r2SCAN+rVV10 with HSE06 band edges predicts that the TaN(10-10) [P-6m2]/Li3Sb(100) [Fm-3m] contact (remark: this method failed a lab check: a barrier's change between two metals on one substrate) has an electron barrier of 1.20 eV and a hole barrier of -0.17 eV.

r2SCAN+rVV10 with HSE06 band edges gives the TaMoN(001) [P4/nmm]/ScNiSb(100) [F-43m] contact (remark: this method failed a lab check: a barrier's change between two metals on one substrate) an electron barrier of 0.26 eV and a hole barrier of 0.10 eV.

r2SCAN+rVV10 predicts that AgTcO4(112) [I41/a]/InTaO4(010) [P2/c] has a work of separation of 0.70 J/m², a shortest distance across of 2.19 Å and an interface dipole of 0.24 eV.

DFT (r2SCAN) predicts that Lu on InAlP2(110) has an interface energy of -2.06 J/m².

DFT (r2SCAN) predicts that a solid solution of tellurium in copper at a temperature of 800 K has a free energy of segregation to grain boundaries of -0.929 eV, a segregation energy at the deepest site of -1.244 eV and a volume added per dissolved atom of 13.357 Å³.

r2SCAN+rVV10 predicts that Pna21 ZnSiN2(010) on R-3c CaCO3(10-14) has a work of separation of 1.00 J/m², a shortest distance across of 1.79 Å and an interface dipole of 1.25 eV.

Experiment gives the interface of CuInS2 with CuInSe2 a valence band offset of 0.87 eV (in size, core-level XPS). hybrid DFT (HSE06) predicts that I-42d CuInSe2(110) on I-42d CuInS2(110) has a valence offset (film less substrate) of 0.29 eV.

DFT (r2SCAN) gives a 4H-SiC channel with an a-Al0.7Zr0.3O1.2N0.3 dielectric (remark: a learned potential made the glass) an insulator density of 3.787 g/cm³ and an insulator's optical permittivity of 3.675.

DFT (r2SCAN) predicts that Ta2Si on a Si(111) substrate, with Ir segregation has an interface energy of 0.80 J/m².

r2SCAN+rVV10 predicts that NbAs(101) [I41md]/HgCdTe2(001) [P-4m2] [zincblende (100)] (remark: this method failed a lab check: work of separation) has a work of separation of 1.33 J/m².

r2SCAN+rVV10 with HSE06 band edges gives the NbN(100) [Fm-3m]/AlGaAs2(112) [P-4m2] [zincblende (110)] contact (remark: this method failed a lab check: a barrier's change between two metals on one substrate) an electron barrier of 1.10 eV and a hole barrier of 0.65 eV.

DFT (r2SCAN) gives K in Au at 650 K a free energy of segregation to grain boundaries of -1.037 eV, a segregation energy at the deepest site of -1.047 eV and a volume added per dissolved atom of 11.055 Å³.

r2SCAN+rVV10 with HSE06 band edges predicts that KLuS2(0001) [R-3m] with a CaO(100) [Fm-3m] overlayer has a valence offset (film less substrate) of -2.55 eV and a conduction offset (film less substrate) of -0.52 eV.

r2SCAN+rVV10 gives Ti2AlN(0001) [P63/mmc]/Dy2O3(110) [Ia-3] (remark: this method failed a lab check: work of separation) a work of separation of 1.87 J/m².

r2SCAN+rVV10 with HSE06 band edges predicts that CuSbS2(001) [Pnma] with a SnSe(100) [Pnma] overlayer has a valence offset (film less substrate) of 0.74 eV and a conduction offset (film less substrate) of 0.08 eV.

DFT (r2SCAN) gives YAs on 4H-SiC(0001) an interface energy of 2.05 J/m².